Computed values

compound; symmetry; system; method; E_vac − E_CBM [eV]
ordered Al0.75In0.25N; Cm, monoclinic; (010) surface, thickness t = 8.0 Å; hybrid DFT (HSE06); 3.38
In2NP; -; slab cut parallel to the (100) plane, roughly 8 angstroms thick, using the ordered phase's crystallographic axes, outermost phosphorus atoms replaced by antimony; DFT-PBEsol; 4.09